First-principles data

trigonal PtSnZrS$_{6}$ (P3m1, no. 156) | r²SCAN+rVV10 | formation enthalpy -0.98 eV per atom
orthorhombic Al$_{3}$Ti$_{2}$W (Amm2, no. 38) | PET-OMat-S (machine-learned potential) | cell volume per atom 15.9 Å³ per atom
NaNbWO6 (P-421m), -1% biaxial strain in the (001) plane | DFT (PBEsol) | cell volume per atom 12.3 Å³ per atom
hexagonal Nb$_{3}$Ta$_{4}$ (P6/mmm, no. 191) | DFT (PBEsol) | average DOS within approximately ±0.2 eV of the Fermi level 0.991 states/eV per atom | G$_{Hill}$ 50.23 GPa | E$_{Hill}$ 138.7 GPa | second-order elastic constant C$_{11}$ 276.2 GPa | second-order elastic constant C$_{12}$ 151.2 GPa | second-order elastic constant C$_{13}$ 144.2 GPa
rhombohedral UNaO$_{4}$ (R$\bar{3}$m, no. 166) | r²SCAN+SOC | average DOS within approximately ±0.2 eV of the Fermi level 0.244 states/eV per atom
N-Nb$_{2}$O$_{5}$, (100)-plane biaxial strain: +1.5% | DFT (PBEsol) | E$_{strain}$ 4.949 meV per atom | half-trace of the in-plane stress tensor (compression negative) 3.768 GPa
rhombohedral HgP$_{2}$ (R3m, no. 160) | RPA@r²SCAN | formation enthalpy 0.04 eV per atom
hexagonal SnMnScN (P$\bar{6}$m2, no. 187) | HSE06 hybrid DFT | maximum atom-resolved spin moment 4.229 μB
orthorhombic LiSb$_{3}$O$_{4}$Cl$_{2}$ (Amm2, no. 38) | r²SCAN+D4 | CBM effective mass 0.57 mₑ
rhombohedral RuCo$_{3}$Mo$_{3}$ (R3m, no. 160), at p = 8 GPa | r2SCAN meta-GGA | average DOS within approximately ±0.2 eV of the Fermi level 0.895 states/eV per atom | spin polarization near E$_{F}$ -6.77 % | maximum atom-resolved spin moment 1.769 μB
MgZn3SeTe3 (P3m1) | PET-MAD-S 1.6 (machine-learned potential) | cell volume per atom 28.3 Å³ per atom
monoclinic GaAuNa$_{2}$F$_{6}$ (C2/m, no. 12), +1% biaxial strain parallel to (100), zero out-of-plane strain | HSE06 hybrid DFT | average distance from each atom to its closest neighbor 1.995 Å | shortest center-to-vertex distance in the Na coordination polyhedron 2.285 Å | distance from Na to its farthest first-shell neighbor 2.472 Å
ordered AlSe$_{0.5}$S$_{0.5}$, 2D sheet, at the lattice parameters of Ga$_{2}$SeS | r2SCAN meta-GGA | average distance from each atom to its closest neighbor 2.385 Å | thickness t measured between outermost atomic centres 4.748 Å | average distance from the Al site to its 4 nearest neighbors 2.435 Å
orthorhombic Cu$_{5}$Hg (Amm2, no. 38) | PBEsol+D3(BJ) (remark: doubtful: it includes the strain energy of another functional's geometry) | formation enthalpy 0.12 eV per atom
monoclinic ordered MgZnSi$_{0.5}$Ge$_{0.5}$O$_{4}$ (Cm, no. 8), at p = 12 GPa | HSE06@PBE | computed band gap E$_{g}$ 4.13 eV
rhombohedral CrB$_{2}$ (R$\bar{3}$m, no. 166), (10$\bar{1}$0)-plane biaxial strain: +2.4% | OFR2 | average DOS within approximately ±0.2 eV of the Fermi level 0.422 states/eV per atom | E$_{strain}$ 18.62 meV per atom | half-trace of the in-plane stress tensor (compression negative) 15.46 GPa
orthorhombic Ir$_{2}$Ti (Cmcm, no. 63) | SevenNet-0 (machine-learned potential) (remark: doubtful: it relaxed to a cell whose proportions differ from the given one's by over 8%; without LO-TO splitting) | highest-frequency Γ mode without LO–TO splitting 217 cm-1
monoclinic Ni$_{3}$Pd$_{2}$Co$_{2}$ (Cm, no. 8), shear strain of +1.5% between the [010] and [100] directions | EAM (force field) | E$_{strain}$ 0.735 meV per atom | τ 1.280 GPa
triclinic C$_{10}$H$_{6}$Se$_{2}$ (P$\bar{1}$, no. 2), at p = 1.5 GPa | rVV10 | directionally averaged hole effective mass (harmonic mean) 1.582 mₑ
monoclinic Ga$_{4}$CaO$_{7}$ (C2/c, no. 15), under uniaxial strain of +0.8% in the [100] direction | r2SCAN meta-GGA | computed lowest direct bandgap 3.256 eV
tetragonal Pb$_{2}$Ru$_{2}$Sr (I4/mmm, no. 139), at the lattice parameters of SrRu$_{2}$Ge$_{2}$ | r2SCAN meta-GGA | average distance from each atom to its closest neighbor 2.669 Å | average distance from the Pb site to its 4 nearest neighbors 2.505 Å
LiNbCoAl (F-43m), -1.6% uniaxial strain along [110] | DFT (PBEsol) | strong optical absorption onset E$_{onset}$ at 10 μm⁻¹ 1.231 eV | reflectance (589 nm) 67.57 % | optical constant n at 589 nm 5.361 | k at 589 nm 5.066 | optical constant n at 193 nm 1.692 | k at 193 nm 2.523
monoclinic LuScLa$_{2}$O$_{6}$ (Pm, no. 6) | DFT (PBEsol) | formation enthalpy -3.52 eV per atom
trigonal Cd$_{2}$PbS$_{3}$ (P3m1, no. 156) | r2SCAN meta-GGA | computed band gap E$_{g}$ 1.57 eV
FeGaO4 (P21/c) | r2SCAN meta-GGA (remark: not the ground state) | cell volume per atom 9.5 Å³ per atom
monoclinic H$_{3}$PSe$_{4}$ (Cm, no. 8) | rev-vdW-DF2 | formation enthalpy 0.08 eV per atom
HgAt (Fm-3m) | r2SCAN meta-GGA | cell volume per atom 36.1 Å³ per atom
monoclinic Ni$_{2}$Au$_{2}$TeO$_{6}$ (C2/m, no. 12) | DFT (PBEsol) (remark: not the ground state) | formation enthalpy -0.59 eV per atom
cubic MgTe (F$\bar{4}$3m, no. 216), at p = 4.5 GPa | MGGAC | CBM effective mass 0.37 mₑ
orthorhombic RhNi$_{4}$La$_{2}$B$_{4}$ (Fmmm, no. 69) | mBEEF | computed band gap E$_{g}$ 0.00 eV
Ca2LaInS4 (P2/m), +2.4% biaxial strain in the (001) plane | rev-vdW-DF2 | cell volume per atom 25.7 Å³ per atom
tetragonal AuRh$_{2}$Y$_{3}$ (P4/mmm, no. 123) | r2SCAN meta-GGA (remark: doubtful) | average DOS within approximately ±0.2 eV of the Fermi level 0.508 states/eV per atom